Calculated properties

Q: What does PET-OMat-S (machine-learned potential) give for CoCuLaP2 in #119?
A: The bulk modulus is 88 GPa.